zinc-blende SZn in F-43m, substitutional zirconium impurity at the zinc site by r2SCAN -> nearest-neighbour distance dNN of Zr (neighbour: S), charge +1 2.49 Å, off-center distance of the Zr dopant, charge state +1 0.06 Å, nearest-neighbour distance dNN of Zr (neighbour: S), charge 0 2.50 Å, off-center distance of the Zr dopant, charge state 0 0.01 Å